Simulation summary

With r2SCAN meta-GGA, we obtain for La3Rh2AgIn3 (P-62m) a mean Bader charge (La) of 1.39 e, a mean Bader charge (Rh) of -1.36 e, a mean Bader charge (Ag) of -0.84 e and a mean Bader charge (In) of -0.21 e.